When N at the Σ9 (114)[1-10] symmetric tilt boundary in body-centred cubic Mo (interstitial solute, N/A = 1.19 nm⁻²) is calculated with r2SCAN, the smallest distance between an nitrogen atom and any molybdenum atom is 2.15 Å, the net Bader charge of the N solute atom is -1.52 e and the Δδn (normal expansion, relative to clean GB) is 0.05 Å.